Computed values

We ran DFT-LDA on Hf₃CN₂ (P3̄m1, No. 164) (+2% strain along [0001], no Poisson relaxation) and found that its mean nearest-neighbour (NN) spacing is 2.251 angstrom, its shortest N nearest-neighbour distance is 2.245 angstrom and its first-shell N bond distance (max.) is 2.302 angstrom.

We ran rev-vdW-DF2 on GeAs₂STe₃ (R3m, No. 160) (at the lattice parameters of GeSb₂STe₃) and found that its mean nearest-neighbour (NN) spacing is 2.834 angstrom and its mean distance between the arsenic site and the 6 closest atoms is 2.917 angstrom.

When Sr₃ZrHf₂O₉ (P4/mmm, No. 123) ((110) biaxial strain, ε∥ = -2.25%, ε⊥ = 0) is calculated with r2SCAN meta-GGA, the mean nearest-neighbour (NN) spacing is 2.188 angstrom, the shortest Sr nearest-neighbour distance is 2.848 angstrom and the first-shell Sr bond distance (max.) is 2.913 angstrom.

When TaWS₄ (P6̄m2, No. 187) ((0001) biaxial strain, ε∥ = +2%, ε⊥ = 0) is calculated with PBE+D3(BJ), the mean nearest-neighbour (NN) spacing is 2.451 angstrom, the shortest W nearest-neighbour distance is 2.437 angstrom and the first-shell W bond distance (max.) is 2.437 angstrom.

When TiW (Cmmm, No. 65) (applied [010]–[100] shear of +2.4%) is calculated with DFT (PBEsol), the mean nearest-neighbour (NN) spacing is 2.712 angstrom, the shortest W nearest-neighbour distance is 2.712 angstrom and the first-shell W bond distance (max.) is 2.777 angstrom.

We ran DFT (PBEsol) on ZnLa₂O₄ (I4/mmm, No. 139) (applied [110]–[001] shear of +2.25%) and found that its mean nearest-neighbour (NN) spacing is 2.134 angstrom, its shortest La nearest-neighbour distance is 2.275 angstrom and its first-shell La bond distance (max.) is 2.275 angstrom.

When NiO2 (R-3m) (+2.4% biaxial strain in the (0001) plane, other dimensions held) is calculated with PBE+D3(BJ), the mean nearest-neighbour (NN) spacing is 1.900 angstrom, the shortest O nearest-neighbour distance is 1.900 angstrom and the first-shell O bond distance (max.) is 1.900 angstrom.

When SbBP2 (P3m1) (on the lattice of AlBP2) is calculated with DFT (PBEsol), the mean nearest-neighbour (NN) spacing is 2.074 angstrom and the mean distance between the antimony site and the 4 closest atoms is 2.483 angstrom.

When CsGeBr₃ (R3m, No. 160) (at the lattice parameters of CsGeCl₃) is calculated with DFT (PBEsol) (remark: doubtful), the mean nearest-neighbour (NN) spacing is 2.858 angstrom and the avg. 1NN shell distance (Br site) is 2.640 angstrom.

When BaBr₂ (Fm3̄m, No. 225) (at the lattice parameters of BaCl₂) is calculated with DFT (PBE), the mean nearest-neighbour (NN) spacing is 3.201 angstrom and the mean distance between the bromine site and the 4 closest atoms is 3.201 angstrom.

When ordered InSb₀.₅As₀.₅ (P4̄m2, No. 115) ((001) biaxial strain, ε∥ = +3%, ε⊥ = 0) is calculated with DFT (PBE), the mean nearest-neighbour (NN) spacing is 2.806 angstrom, the shortest Sb nearest-neighbour distance is 2.893 angstrom and the first-shell Sb bond distance (max.) is 2.893 angstrom.

When Ba₃FeN₃ (P6₃/m, No. 176) ((0001) biaxial strain, ε∥ = -4.5%, ε⊥ = 0) is calculated with DFT (PBEsol), the mean nearest-neighbour (NN) spacing is 2.149 angstrom, the shortest Fe nearest-neighbour distance is 1.705 angstrom and the first-shell Fe bond distance (max.) is 1.705 angstrom.

We ran DFT (PBEsol) on α-B (applied [11̄00]–[0001] shear of +1.2%) and found that its mean nearest-neighbour (NN) spacing is 1.721 angstrom, its shortest B nearest-neighbour distance is 1.659 angstrom and its first-shell B bond distance (max.) is 1.991 angstrom.

When Ag₃Cu₃Sn₂ (Pm, No. 6) (applied [010]–[100] shear of +1.5%) is calculated with DFT (PBEsol), the mean nearest-neighbour (NN) spacing is 2.732 angstrom, the shortest Ag nearest-neighbour distance is 2.693 angstrom and the first-shell Ag bond distance (max.) is 3.128 angstrom.

We ran DFT (PBEsol) on ordered In₀.₅Ga₀.₂₅Al₀.₂₅As (Cm, No. 8) (at the lattice parameters of In₂GaAlP₄) and found that its mean nearest-neighbour (NN) spacing is 2.409 angstrom and its mean distance between the arsenic site and the 4 closest atoms is 2.456 angstrom.

When Sn₄C₃Ge (P3m1, No. 156) ((112̄0) biaxial strain, ε∥ = +1.5%, ε⊥ = 0) is calculated with DFT (PBEsol), the mean nearest-neighbour (NN) spacing is 2.260 angstrom, the shortest C nearest-neighbour distance is 2.204 angstrom and the first-shell C bond distance (max.) is 2.251 angstrom.